Calculated properties

bare Cu(111), reaction Ru(chd)(CO)3 → Ru(chd)(CO)2* + CO* (Ru(chd)(CO)3 = tricarbonyl(1,3-cyclohexadiene)ruthenium) at a full inhibitor layer of 3-hexyne (bound by hexyne → C6H9* + ½ H2; 2.7 per nm²), less one molecule per cell,, 1.48 nm² cell, gas at 10 Pa
functional: transition-state theory on optB88-vdW//r²SCAN+rVV10
remark: not checked against measurements; the inhibitors move aside, over an unknown barrier; the product can fall back, so it assumes a further step that takes 1 s; with estimated vibrations
log10 of the net rate per site in s⁻¹ at 150 °C, for this reaction in the absence of competing ones: -3.5
log10 of the net rate per site in s⁻¹ at 250 °C, for this reaction in the absence of competing ones: -5.6
log10 of the net rate per site in s⁻¹ at 350 °C, for this reaction in the absence of competing ones: -7.0

a-HfO2 slab with 6.7 surface OH per nm², methoxo(methyl)bis(methylcyclopentadienyl)hafnium adsorbed on a full inhibitor layer of ethanol (bound by EtOH + OH* → C2H5O* + H2O; 5.9 per nm²), at a gas pressure of 10 Pa, in a 1.19 nm² simulation cell
functional: transition-state theory on r²SCAN+rVV10
remark: not checked against measurements; one patch of a glass that a learned potential made; with estimated vibrations
log10 of the equilibrium fractional coverage of the molecular (non-dissociated) precursor state at 250 °C, ignoring its reactions: -7.7

bare W(110), reaction C7H18NSi* → CH2* + C6H16NSi* at a full inhibitor layer of (diethylamino)trimethylsilane (bound by SiMe3(NEt2) → SiC7H18N* + ½ H2; 2.0 per nm²), 1.48 nm² cell
functional: transition-state theory on rev-vdW-DF2//r²SCAN+rVV10
remark: r2SCAN+rVV10 missed its lab check on layers' densities and losses; faster ways of decomposing weren't searched; the product can fall back, so it assumes a further step that takes 1 s; the products may lie far above their lowest places; with estimated vibrations
log10 of the net rate per site in s⁻¹ at 150 °C, for this reaction in the absence of competing ones: 5.7
log10 of the net rate per site in s⁻¹ at 250 °C, for this reaction in the absence of competing ones: 4.5
log10 of the net rate per site in s⁻¹ at 350 °C, for this reaction in the absence of competing ones: 3.6
log10 of the net rate per site in s⁻¹ at 450 °C, for this reaction in the absence of competing ones: 3.0

bare (100)-oriented Si0.5Ge0.5 surface reconstructed into a p(2×2) pattern of tilted dimers, reaction Si3H8 → SiH(SiH3)2* + H*, at a gas pressure of 10 Pa, in a 1.22 nm² simulation cell
functional: transition-state theory on HSE06-D3(BJ)//r²SCAN+rVV10
remark: r2SCAN+rVV10 missed its lab check on sticking probabilities; a lower path may exist; one random arrangement of the alloy
log10 of the net rate per site in s⁻¹ at 150 °C, for this reaction in the absence of competing ones: 4.4
log10 of the net rate per site in s⁻¹ at 250 °C, for this reaction in the absence of competing ones: 4.4
log10 of the net rate per site in s⁻¹ at 350 °C, for this reaction in the absence of competing ones: 4.1
log10 of the net rate per site in s⁻¹ at 450 °C, for this reaction in the absence of competing ones: 3.6